First-principles data

formula & space group & system & theory & remark & isotropic ¹¹⁹Sn hyperfine coupling a [MHz] & axial ¹¹⁹Sn hyperfine coupling b (A∥ = a + 2b) [MHz] \\
\hline
rutile SnO2 & P42/mnm & Mg on Sn's site, charge -1, spin 1/2, about Cs symmetry, nucleus: Sn with 6 O at 2.06 to 2.07 Å, 4.82 Å from the atom with the most spin, mean of 2 alike & PBEsol on HSE06 geometries & the isotropic part lacks core polarization & 22.6 & -0.14 \\